DFT results

r2SCAN+rVV10 gives a surface Cu atom (bonded to H and 9 Cu, and to O of the adsorbate; 0.2 Å above the adsorbate-free surface's top heavy atom) beside the adsorbed product of the step OH* → O* + H* (earlier: OH is adsorbed alone) on bare Cu(111) surface (surface coverage 1.14 nm⁻²) (remark: the product may have lower forms) a d_Cu-H of 1.73 Å, a minimum Cu–Cu bond length of 2.47 Å, a maximum bond distance r_max(Cu–Cu) of 2.66 Å and a bond length between surface Cu and adsorbate O of 1.89 Å.